Calculated properties

Within HSE06-D3(BJ)//r2SCAN+rVV10, the reaction Al* + 3 F* + SiCl4(g) → Al vacancy + AlF2Cl(g) + SiFCl3(g) at a top Al atom (originally bonded to 5 F) on α-AlF3(11-20) (1.39 nm² cell) (remark: r2SCAN+rVV10 missed its lab check on which materials etch) is found to have an overall reaction energy, normalized per atom removed of 3.63 eV.

Within r2SCAN+rVV10, the etch reaction 1/2 Al2O3(s) + 3 HCl(g) + TMEDA(g) → AlCl3(TMEDA)(g) + 1.5 H2O(g) (TMEDA = tetramethylethylenediamine) of Al₂O₃(s) (R-3c) is found to have an overall reaction energy, normalized per atom removed of -0.36 eV.